Calculated properties

Q: What does r2SCAN+rVV10 give for Ti₃PdZn₂ [P4mm]?
A: The bulk modulus B0 is 141 GPa.

Q: What does r2SCAN+U give for BiNiO(AsO₄) [P-1]?
A: The bulk modulus B0 is 76 GPa.

Q: What does r²SCAN give for TbPt2Cu3 [P6/mmm]?
A: The bulk modulus B0 is 157 GPa.

Q: What does r²SCAN give for Y₂Ag [I4/mmm]?
A: The bulk modulus B0 is 57 GPa.

Task: estimate the PBEsol result for Ta₂GaN [P6₃/mmc].
Answer: bulk modulus B0 234 GPa

Q: What does r²SCAN give for Pr2MoC2 [P42/mnm]?
A: The bulk modulus B0 is 125 GPa.

Q: What does r2SCAN+rVV10 give for aluminium chloride (AlCl₃) [C2/m]?
A: The bulk modulus B0 is 24 GPa.

Q: What does r2SCAN+rVV10 give for barium polonide (BaPo) [Fm-3m]?
A: The bulk modulus B0 is 29 GPa.